Calculations on a (101̄0)-oriented surface of terbium manganese gallium silicide (Tb₃Mn₃Ga₂Si) [P6̄2m, No. 189] (terminated by a half-occupied layer of Tb, with Tb, Ga, Mn, TbMnSi and Mn beneath and, on the other side, terminated by a half-occupied layer of Tb, with Ga, Mn, TbMnSi and Mn beneath) with r²SCAN yield a mean surface energy γ of 1.60 J m-2 and an isotropic part of the mean tensile surface stress of 1.3 N/m. With r²SCAN, we obtain for a (001)-oriented surface of CaS₃O₁₀ [P2₁/c, No. 14] (terminated by O (out of 3 O), with O, S, O, 2 O (out of 3 O), SO, O, O, CaO₂, 2 S, CaO₂, O, O, SO, 3 O, O, S, O, O, S, O, 3 O, SO and 2 O beneath) a displacement of surface oxygen atoms away from the middle of the slab of 0.06 angstrom. With r²SCAN, we obtain for a random solid solution of Sr₀.₀₈₃Ca₀.₉₁₇Ta₂O₆ [Pnma, No. 62] a formation energy from the elements of -3.29 eV/atom. With HSE06, we obtain for Al on the Ga site adjacent to N on the O site (AlGa–NO) in β-Ga₂O₃ [C2/m, No. 12] (remark: Al_Ga–N_O(+4) has rearranged away from the named sites; Al_Ga–N_O(+3) has rearranged away from the named sites; the host may rearrange around Al_Ga–N_O(+4)) an E(+4/+3) - E_VBM of 1.00 eV and an E_CBM - E(+4/+3) of 3.19 eV. With r2SCAN with HSE06 band edges, we obtain for H at an interstitial site (Hᵢ) in WSrON₂ [P1, No. 1] (in the growth that favours it most) a defect formation enthalpy with the Fermi energy at midgap of 0.56 eV. Calculations on a random solid solution of NiMgGeO₄ [Fd3̄m, No. 227] with HSE06 yield a calculated VBM–CBM gap of 4.19 eV. Calculations on a (201̄)-oriented surface of nickel rhodium selenide (NiRh₂Se₄) [C2/m, No. 12] (Se-terminated, with Rh, Se and Ni beneath) with r²SCAN yield a m_loc of the uppermost Ni sites of 0.94 μ_B. With RPA+ on r2SCAN's orbitals, we obtain for Brᵢ diffusion in BAs (zinc-blende, singly positive) (remark: this method missed its lab check) a 3D migration barrier of 1.15 eV.